## junction between ZnCdS (Zn content 25%) and Ge on Ge₀.₉₀₆₂₅Sn₀.₀₉₃₇₅(110)
HSE06 + SOC results
remark: this method failed a lab check: barrier for electrons
conduction band offset ΔEc (positive if lower in the first layer): 0.135 eV

## Pa-3 PtP2(100) on P3121 Te(10-10)
r²SCAN+rVV10 results
work of interfacial separation: 0.827 J m-2
minimum distance across the interface d_min: 2.54 Å
interface dipole (ID): 0.793 eV

## 1L-GeI₂/1L-PtSSe
r²SCAN+rVV10 with HSE06 band edges results
remark: this method failed a lab check: barrier for holes
valence band offset ΔEv (positive if lower in the top layer): 0.280 eV

## 1L-InOBr/1L-In2Se3-tet
HSE06 with r²SCAN's spin-orbit shift results
calculated energy gap of the bottom layer: 1.50 eV
calculated energy gap of the top layer: 3.65 eV

## Ga4BiAs3 in P-43m
r²SCAN+rVV10 results
formation energy from the elements: -0.27 eV atom⁻¹

## R-3m Bi3Se4(0001) on P-6m2 NbN(10-11), fit 2
r²SCAN+rVV10 results
work of interfacial separation: 2.87 J m-2
minimum distance across the interface d_min: 2.56 Å
contact potential difference Φ(film) − Φ(substrate): 0.987 eV

## CdS0.1875Se0.8125/In0.8125Al0.1875P0.75Sb0.25 on GaSb(110)
HSE06 + SOC results
valence band offset ΔEv (positive if lower in the second layer): -0.881 eV
calculated energy gap of the first layer: 1.44 eV
calculated energy gap of the second layer: 0.748 eV

## Br dissolved in Cu at 600 K
r2SCAN meta-GGA results
ΔG_seg at grain boundaries: -1.12 eV
ΔE_seg (deepest site): -1.35 eV
solute relaxation volume: 11.8 Å^3